Simulation summary

Task: estimate the transition-state theory on r²SCAN+rVV10 result for the reaction O-H* + Hf(NMe2)4 → O-Hf(NMe2)3* + HNMe2 (Hf(NMe2)4 = tetrakis(dimethylamido)hafnium) at a full inhibitor layer of acetic acid (bound by AcOH + OH* → C2H3O2* + H2O; 0.7 per nm²) on methylated a-SiO₂ representing SiOCH, with surface densities of 2.8 nm⁻² for Si-CH₃ and 1.4 nm⁻² for OH (1.45 nm² supercell, gas pressure 10 Pa) (remark: not checked against measurements; one patch of a glass that a learned potential made; the slab may have a lower form; with estimated vibrations).
Answer: Arrhenius activation energy of the gaseous product's desorption step, 250 °C 0.63 eV, log10 of the prefactor of desorption of the gaseous product in s⁻¹ at 250 °C 17.7 and log10 k_des (k_des in s⁻¹) for the gaseous product at 250 °C 11.6

Task: estimate the transition-state theory on HSE06-D3(BJ)//r²SCAN+rVV10 result for the reaction O-H* + MoO2Cl2 → O-MoO2Cl* + HCl at a full inhibitor layer of pyrrole (bound by pyrrole + OH* → C4H4N* + H2O; 2.7 per nm²), less one molecule per cell, on a-Al₂O₃ slab with 7.2 surface OH per nm² (1.11 nm² supercell, gas pressure 10 Pa) (remark: not checked against measurements; one patch of a glass that a learned potential made; the slab has a lower form; with estimated vibrations).
Answer: Arrhenius activation energy of the gaseous product's desorption step, 400 °C 0.38 eV and log10 k_des (k_des in s⁻¹) for the gaseous product at 400 °C 12.2